According to r2SCAN meta-GGA, a neutral Al vacancy (next to 4 As) in Al3PAs2 [P3m1] (24-atom cell, from the pure elements) (remark: doubtful) has a ΔE_f of 4.44 eV.

According to GGA-PBEsol, a neutral vacant Ge site (VGe) (site 3 of 4) in Si3Ge5 [Pmm2, No. 25] (+0.75% biaxial strain in the (100) plane (cubic {110}), 32-atom supercell, Ge-rich conditions) (remark: doubtful) has a ΔE_f of 3.11 eV.